Mo(CH2CHCH2)Cp(CO)2 adsorbed on Mo(110) precovered with 1.1 (Cp) per nm², supercell area of 1.75 nm² / optB88-vdW//rev-vdW-DF2 (remark: the same calculation in rev-vdW-DF2 missed its lab check on clean surfaces; it may split as it lands) / surface binding energy of the adsorbate, Eb (negative if bound): -4.83 eV / change in adsorption energy relative to the clean surface (positive = weaker binding): 0.02 eV
H2S adsorbed on Br-terminated Si(100)-(2×1) with one Br per dimer atom, not dissociated, surface concentration 0.85E14 cm-2 / ωB97M-V//r2SCAN+rVV10 (remark: not checked against measurements) / adsorption energy, negative when adsorption is favourable: -0.20 eV
CH3C(CH2)CCH adsorbed on Ru/Si-terminated CsCl-type RuSi(110) / r2SCAN+rVV10//rev-vdW-DF2 (remark: the same calculation in rev-vdW-DF2 missed its lab check) / surface binding energy of the adsorbate, Eb (negative if bound): -2.71 eV / energy of formation from CH4(g) and H2(g): 5.48 eV
acetylacetone (enol) adsorbed on fluorinated rutile TiO2(110), with 5.2 terminal F and 5.2 bridging F per nm², not dissociated, surface concentration 0.87E14 cm-2 / HSE06-D3//r2SCAN+rVV10 (remark: not checked against measurements; the program warned about an electronic state; the gap nearly closes, so it's sensitive to the cell and method; depends on the slab's thickness; the surface is metastable, as it has a lower form) / adsorption energy, negative when adsorption is favourable: -0.58 eV
HfCp(NMe2)3 adsorbed on amorphous SiO2 with 4.1 Si-CH3 per nm², not dissociated, surface concentration 0.69E14 cm-2 / rev-vdW-DF2//r2SCAN+rVV10 (remark: not checked against measurements; one small patch, and a learned potential made the glass) / adsorption energy, negative when adsorption is favourable: -0.69 eV
HfI4 adsorbed on amorphous Si3N4 with 4.3 NH2 and 4.3 NH per nm², not dissociated, surface concentration 0.86E14 cm-2 / HSE06-D3//r2SCAN+rVV10 (remark: not checked against measurements; one small patch, and a learned potential made the glass; the surface is metastable, as it has a lower form; at best metastable, as a reacted form is lower in r2SCAN+rVV10) / adsorption energy, negative when adsorption is favourable: -2.58 eV
SiH3Cl on an initially clean (110) surface of RuAl, not dissociated, surface concentration 1.00E14 cm-2 / r2SCAN+rVV10 (remark: this method missed its lab check; at best metastable, as a reacted form is lower in r2SCAN+rVV10) / adsorption energy, negative when adsorption is favourable: -0.61 eV
H atom adsorbed on the clean Pd(111) surface, at an adsorbate coverage of 0.95 per square nanometre / r2SCAN+rVV10 (remark: this method missed its lab check) / adsorption energy, negative when adsorption is favourable: -3.03 eV / adsorption energy referenced to half a gas-phase H2 molecule: -0.70 eV
GeH4 on 1 ML fcc-site H preadsorbed on Ru(0001), not dissociated, surface concentration 0.99E14 cm-2 / vdW-DF2 (remark: not checked against measurements) / adsorption energy, negative when adsorption is favourable: -0.20 eV
NH3 adsorbed on diamond(100)-(2×1) with one H on each dimer atom, not dissociated, surface concentration 0.99E14 cm-2 / RPA@PBEsol//r2SCAN+rVV10 (remark: not checked against measurements) / adsorption energy, negative when adsorption is favourable: -0.09 eV
CHF3 on F-terminated monoclinic ZrO2(-111), 18.0 F per nm², not dissociated, surface concentration 0.75E14 cm-2 / HSE06-D3//r2SCAN+rVV10 (remark: not checked against measurements; the surface is metastable, as it has a lower form) / adsorption energy, negative when adsorption is favourable: -0.29 eV
EtOH adsorbed on fluorinated monoclinic HfO2(-111), with 18.3 F per nm², not dissociated, surface concentration 0.76E14 cm-2 / HSE06-D3//r2SCAN+rVV10 (remark: not checked against measurements; the surface is metastable, as it has a lower form; a bond of the surface opens) / adsorption energy, negative when adsorption is favourable: -1.43 eV
atomic O adsorbed on bare Si0.5Ge0.5(100), with buckled dimers (p(2×2)), at an adsorbate coverage of 0.82 per square nanometre / RPBE-D3//r2SCAN+rVV10 (remark: the same calculation in r2SCAN+rVV10 missed its lab check; one random arrangement of the alloy; a bond of the surface opens) / adsorption energy, negative when adsorption is favourable: -6.18 eV / adsorption energy referenced to half a gas-phase O2 molecule: -3.29 eV
cyclo-C(CO)CHCHCHCH adsorbed on Rh(211) / optB88-vdW//rev-vdW-DF2 (remark: the same calculation in rev-vdW-DF2 missed its lab check) / surface binding energy of the adsorbate, Eb (negative if bound): -3.60 eV / ΔE_form with H2O, CH4 and H2 gases as the energy reference: 5.46 eV
Te(SiMe3)2 adsorbed on bare Cu(111), not dissociated, surface concentration 0.67E14 cm-2 / rev-vdW-DF2 (remark: the same calculation in r2SCAN+rVV10 missed its lab check) / adsorption energy, negative when adsorption is favourable: -1.29 eV
Hf(NMe2)4 adsorbed on 4H-SiC(0001), with one OH on each top Si atom, not dissociated, surface concentration 1.02E14 cm-2 / ωB97M-V//r2SCAN+rVV10 (remark: not checked against measurements; an idealized termination; at best metastable, as a reacted form is lower in r2SCAN+rVV10) / adsorption energy, negative when adsorption is favourable: -0.93 eV